r²SCAN+D3(BJ) run on triclinic ordered Zn0.5Cd0.5AlI4 (space group P1, No. 1) (remark: doubtful) finished: hole mass (harmonic mean over directions) = 1.749 m_e
r²SCANh run on ScPdAs (space group F-43m) finished: theoretical band gap = 0.92 eV
HSE06 run on In2Ga3N4Sb (space group R3m) finished: volume = 16.3 Å³ per atom
HSE06 run on InGa5As6 (space group P31m), -3% uniaxial strain along [11-20] finished: theoretical smallest direct gap = 0.942 eV, energy relative to the unstrained cell = 7.740 meV/atom, uniaxial stress, positive in tension = -3.454 GPa
PBEsol run on trigonal Zr5VC6 (space group P-3m1, No. 164), lattice fixed to that of Ta5VC6 finished: resistivity at 300 K = 36.3 μΩ cm
rSCAN run on cubic Zr3Pd (space group Pm-3n, No. 223) finished: density of states within about 0.2 eV of the Fermi level = 1.173 states/eV per atom
PET-OMAD-S+D3(BJ) (machine-learned potential) run on WAlO4 (space group C2/m), -1% biaxial strain in the (001) plane finished: energy relative to the unstrained cell = 2.552 meV/atom, mean in-plane stress, positive in tension = -4.080 GPa
PET-OMat-S (machine-learned potential) run on hexagonal Sc2AsS (space group P6_3/mmc, No. 194) finished: volume = 19.6 Å³ per atom